{"compound": "Fe3O2F5", "space_group": "C2", "method": "r2SCAN+U", "ρ_calc [g cm⁻³]": 4.33, "energy above the convex hull of competing phases [meV/atom]": 19}
{"compound": "ZrGaSe₃", "space_group": "P3m1, trigonal", "method": "r2SCAN+rVV10", "ρ_calc [g cm⁻³]": 5.20, "energy above the convex hull of competing phases [meV/atom]": 3, "E_coh [eV/atom]": 4.62}
{"compound": "Fe₂VB₂", "space_group": "Pmmn, orthorhombic", "method": "r2SCAN", "ρ_calc [g cm⁻³]": 6.58, "energy above the convex hull of competing phases [meV/atom]": 39, "E_coh [eV/atom]": 5.75, "density of states at the Fermi level [per eV per atom]": 0.34}
{"compound": "KAuS", "space_group": "Cmcm", "method": "rev-vdW-DF2", "ρ_calc [g cm⁻³]": 5.48}
{"compound": "CuNa₂As", "space_group": "Cmcm, orthorhombic", "method": "PBE", "ρ_calc [g cm⁻³]": 3.58, "energy above the convex hull of competing phases [meV/atom]": -32, "E_coh [eV/atom]": 2.54}
{"compound": "SnEu₂", "space_group": "P6₃/mmc, hexagonal", "method": "r2SCAN+rVV10", "ρ_calc [g cm⁻³]": 7.45, "energy above the convex hull of competing phases [meV/atom]": -55, "E_coh [eV/atom]": 3.53, "density of states at the Fermi level [per eV per atom]": 0.43}
{"compound": "ZnVSiO4", "space_group": "Imma", "method": "r2SCAN+U", "ρ_calc [g cm⁻³]": 5.02}
{"compound": "CrMnSe₂Br", "space_group": "Pnma, orthorhombic", "method": "r2SCAN", "ρ_calc [g cm⁻³]": 5.06, "energy above the convex hull of competing phases [meV/atom]": 83, "E_coh [eV/atom]": 3.54}
{"compound": "CoS (cobalt(II) sulfide)", "space_group": "P4/nmm, tetragonal", "method": "r2SCAN+rVV10", "ρ_calc [g cm⁻³]": 4.82, "E_coh [eV/atom]": 4.39, "density of states at the Fermi level [per eV per atom]": 0.534, "experiment": "CoS (P63/mmc): density = 5.95 g/cm³, cohesive energy = 805 kJ/mol (heats of formation)"}
{"compound": "RuOsIr2", "space_group": "R-3", "method": "r2SCAN", "ρ_calc [g cm⁻³]": 20.07, "energy above the convex hull of competing phases [meV/atom]": 39, "E_coh [eV/atom]": 7.16, "density of states at the Fermi level [per eV per atom]": 0.73}
{"compound": "UCuAsN", "space_group": "P4/nmm", "method": "r2SCAN", "ρ_calc [g cm⁻³]": 10.55, "energy above the convex hull of competing phases [meV/atom]": -91, "E_coh [eV/atom]": 5.33, "density of states at the Fermi level [per eV per atom]": 0.39}
{"compound": "CuLi₂P", "space_group": "P6₃/mmc, hexagonal", "method": "HSE06", "ρ_calc [g cm⁻³]": 3.33, "energy above the convex hull of competing phases [meV/atom]": -83}